HSE06 gives Hf on Si's site next to S on O's site in α-quartz SiO2 in P3221 (charge -1, spin 1/2, about C1 symmetry, nucleus: Si with 3 O at 1.64 to 1.66 Å and 1 S at 2.06 Å, 3.03 Å from the atom with the most spin) (remark: this charge is never the stable one; the isotropic part lacks core polarization) an A_iso(²⁹Si) of -34.3 MHz and an A_dip(²⁹Si) (A∥ = A_iso + 2A_dip) of -13.2 MHz.
HSE06 gives the B-F pair (B_{Si}–F_{C}) in 4H-silicon carbide (4H polytype, charge +1, spin 1/2, on the hexagonal site of Si and the quasi-cubic site of C, about C1 symmetry, nucleus: Si with 1 F at 1.83 Å and 3 C at 1.83 to 1.85 Å, 3.47 Å from the atom with the most spin) (remark: this charge is never the stable one; the isotropic part lacks core polarization) an A_iso(²⁹Si) of -6.97 MHz and an A_dip(²⁹Si) (A∥ = A_iso + 2A_dip) of -5.25 MHz.
DD-PBE0 on HSE06 geometries gives Co on Si's site in zinc-blende SiGe in F-43m (an ordered alloy, charge -1, spin 1, about Cs symmetry, nucleus: Si with 4 Ge at 2.41 to 2.42 Å, 3.85 Å from the atom with the most spin, mean of 2 alike) (remark: the isotropic part lacks core polarization) an A_iso(²⁹Si) of 2.04 MHz and an A_dip(²⁹Si) (A∥ = A_iso + 2A_dip) of 0.88 MHz.